ZrTiPd (space group P4/nmm) by GGA-PBEsol -> average DOS within approximately ±0.2 eV of the Fermi level 0.835 states/eV per atom